When ZrNbSi2As2 (P4mm) is calculated with r²SCAN, the density of states within about 0.4 eV of the Fermi level is 0.264 states/eV per atom.

When a (11-20)-oriented PtPd2Ge4 surface (R-3m) (d_slab = 9.8 Å) is calculated with HSE, the work function is 4.71 eV.

When ZrNiSi2 (Cmcm) is calculated with HISS, the calculated band gap is 0.00 eV.

When the point defect Hf(Nb) in NbCoAl (I4mm) (1-in-9 replacement) is calculated with PET-OMat-S (machine-learned potential), the substitution energy is -0.16 eV.

When a (0 1 0)-oriented Ti5Ge surface (Cmmm) (d_slab = 19.1 Å) is calculated with r²SCAN, the surface energy is 2.20 J/m2.

We ran rVV10 on Cu2VS4 (P-42m) and found that its volume is 21.0 Å³/atom.

We ran HSE on Mn4BrClI10 (Imm2) and found that its calculated band gap is 0.00 eV.

We ran HSE on the point defect Va(O)^0 in MgSnC2O6 (R-3) (40-atom cell, chemical potentials of the pure elements) and found that its defect formation energy is 4.61 eV.

We ran r²SCAN on the point defect B(i)^0 in Ni5Si (Pmmn) (24-atom simulation cell) and found that its largest shift of a host atom is 0.118 Å.

When the (110) surface of Ba3Mg4La (P4/mmm) (11.7 Å film) is calculated with HSE, the calculated band gap is 0.00 eV.

We ran vdW-DF2 on the (11-20) surface of Sr2AuN (R-3m) (5.7 Å film) (remark: doubtful: it includes the strain energy of another functional's geometry) and found that its surface energy is 0.75 J/m2.

We ran r2SCAN+D3(BJ) on GeSbSe3 (R-3) and found that its elastic constant C33 is 31.10 GPa, its elastic constant C44 is 10.18 GPa and its Poisson's ratio (Hill average) is 0.274.

We ran r²SCAN on TaNb2MoAs8 (Pm) and found that its mean distance from Ta to its 11 nearest neighbours is 2.852 Å and its mean distance from Mo to its 11 nearest neighbours is 2.831 Å.

We ran r²SCAN on a neutral F vacancy (3-fold site) in BaSr2ZnF8 (P2/m) (36-atom cell) and found that its mean outward shift of the defect site's first shell of neighbours is 0.048 Å and its largest shift of a host atom is 0.517 Å.

We ran r2SCAN+D3(BJ)-ATM on SiSn (I-4m2) and found that its density of states within about 0.4 eV of the Fermi level is 0.074 states/eV per atom.

When Co substituting for Ni in SrNi4Cu8 (C2/m) (1 in 8) is calculated with BEEF-vdW, the density of states within about 0.4 eV of the Fermi level is 0.633 states/eV per atom, the spin polarisation near the Fermi level is -15.17 %, the net spin moment of the cell is 1.452 μB and the largest spin moment on one atom is 1.215 μB.